r²SCAN run on La2Zn4Al3Sn in P-4m2 finished: Drude plasma frequency = 3.73 eV, vF,rms = 6.53 ×10⁵ m/s, resistivity–mean free path product (ρλ) = 25.6 ×10⁻¹⁶ Ω m², minimum plasma frequency = 2.44 eV, maximum Drude plasma frequency = 4.23 eV, resistivity × MFP along the best axis = 21.0 ×10⁻¹⁶ Ω m²
r²SCAN run on Ta3AsSe3 in P63/m finished: Drude plasma frequency = 1.62 eV, vF,rms = 2.58 ×10⁵ m/s, resistivity–mean free path product (ρλ) = 52.1 ×10⁻¹⁶ Ω m², minimum plasma frequency = 1.22 eV, maximum Drude plasma frequency = 2.21 eV, resistivity × MFP along the best axis = 28.5 ×10⁻¹⁶ Ω m²
r²SCAN run on LaRhPdSb2 in P4/nmm finished: Drude plasma frequency = 4.17 eV, vF,rms = 5.92 ×10⁵ m/s, resistivity–mean free path product (ρλ) = 18.2 ×10⁻¹⁶ Ω m², minimum plasma frequency = 2.73 eV, maximum Drude plasma frequency = 4.72 eV, resistivity × MFP along the best axis = 14.4 ×10⁻¹⁶ Ω m²
r²SCAN run on Pd8Sb2Se in C2/m finished: Drude plasma frequency = 3.67 eV, vF,rms = 4.86 ×10⁵ m/s, resistivity–mean free path product (ρλ) = 18.8 ×10⁻¹⁶ Ω m², minimum plasma frequency = 2.51 eV, maximum Drude plasma frequency = 4.13 eV, resistivity × MFP along the best axis = 14.1 ×10⁻¹⁶ Ω m²